{"compound": "SnGa₂MgO₆", "space_group": "R3, No. 146", "method": "RPA@r²SCAN", "formation energy from the elements [eV atom⁻¹]": -2.24}
{"compound": "AgNiIrBa", "space_group": "R3m, No. 160", "method": "LDA", "formation energy from the elements [eV atom⁻¹]": 0.05}
{"compound": "PbZn3Se3Te", "space_group": "P3m1", "method": "LDA", "formation energy from the elements [eV atom⁻¹]": -0.45}
{"compound": "SbGa₄As₅", "space_group": "R3m, No. 160", "method": "r²SCAN+SOC", "remark": "doubtful: it includes the strain energy of another functional's geometry", "formation energy from the elements [eV atom⁻¹]": -0.24}
{"compound": "HfCu₂Ba₂Se₃S₂", "space_group": "C2/m, No. 12", "method": "SOGGA", "formation energy from the elements [eV atom⁻¹]": -1.36}
{"compound": "Ga₂In₅Sb₇", "space_group": "I-4m2, No. 119", "method": "HSE06", "formation energy from the elements [eV atom⁻¹]": -0.22}
{"compound": "Al₃Fe₄Ge", "space_group": "P4/mmm, No. 123", "method": "r2SCAN", "formation energy from the elements [eV atom⁻¹]": -0.03}
{"compound": "AuHf₄C₂As", "space_group": "P-6m2, No. 187", "method": "r2SCAN", "formation energy from the elements [eV atom⁻¹]": -0.97}
{"compound": "Ru₂YbSi₂", "space_group": "I4/mmm, No. 139", "method": "r2SCAN", "formation energy from the elements [eV atom⁻¹]": -0.86}
{"compound": "Al₂ZnAuY", "space_group": "I4mm, No. 107", "method": "LDA", "formation energy from the elements [eV atom⁻¹]": -0.64}
{"compound": "Zn₄Mg₃O₇", "space_group": "R3m, No. 160", "method": "MACE-MPA-0 (machine-learned potential)", "formation energy from the elements [eV atom⁻¹]": -2.07}
{"compound": "Nb₂WSi₂", "space_group": "P4/mbm, No. 127", "method": "LDA", "formation energy from the elements [eV atom⁻¹]": -0.55}
{"compound": "GaIn₃As₃Sb", "space_group": "R3m, No. 160", "method": "SG4", "formation energy from the elements [eV atom⁻¹]": -0.13}
{"compound": "SnGe4S2Te3", "space_group": "Cm", "method": "optB86b-vdW", "formation energy from the elements [eV atom⁻¹]": -0.26}
{"compound": "InGeTe", "space_group": "R-3m", "method": "vdW-DF2", "formation energy from the elements [eV atom⁻¹]": -0.21}
{"compound": "Al₂Zn₂Y", "space_group": "I4/mmm, No. 139", "method": "LDA", "formation energy from the elements [eV atom⁻¹]": -0.47}
{"compound": "Zn₂SiO₄", "space_group": "I-42m, No. 121", "method": "AM05", "formation energy from the elements [eV atom⁻¹]": -2.06, "measured": "Zn2SiO4 (R-3): formation enthalpy -1643.1 kJ/mol (298 K)"}
{"compound": "Na₄HClBr₂", "space_group": "P2/m, No. 10", "method": "LDA", "remark": "doubtful: it includes the strain energy of another functional's geometry", "formation energy from the elements [eV atom⁻¹]": -1.41}
{"compound": "Fr₄ClBr₃", "space_group": "Pm-3m, No. 221", "method": "PET-MAD-S 1.6 (machine-learned potential)", "formation energy from the elements [eV atom⁻¹]": -1.98}
{"compound": "WHf₂Si₆", "space_group": "C222, No. 21", "method": "PBEsol", "formation energy from the elements [eV atom⁻¹]": -0.54}
{"compound": "CoAlB", "space_group": "P4/nmm, No. 129", "method": "PET-OMat-S (machine-learned potential)", "formation energy from the elements [eV atom⁻¹]": -0.28}
{"compound": "In4N3P", "space_group": "Pm", "method": "LDA", "remark": "doubtful: it includes the strain energy of another functional's geometry", "formation energy from the elements [eV atom⁻¹]": -0.18}
{"compound": "InPt₄Y", "space_group": "F-43m, No. 216", "method": "LDA", "formation energy from the elements [eV atom⁻¹]": -0.81}
{"compound": "AgLaSi", "space_group": "I4₁md, No. 109", "method": "HSE06", "remark": "doubtful: it includes the strain energy of another functional's geometry", "formation energy from the elements [eV atom⁻¹]": -0.56}